Calculated properties

## Bi2Sc2STe5 (space group R3m)
rVV10 results
minimum optical phonon frequency ω_min at the Γ point (imaginary modes negative): 17.96 1/cm

## ordered GaTe0.5Se0.5 (space group R3m)
r2SCAN+D3(BJ) results
length of lattice vector a: 3.921 angstrom
c lattice constant: 24.72 angstrom
crystal density: 5.236 g/cm3
mean nearest-neighbour (NN) spacing: 2.496 angstrom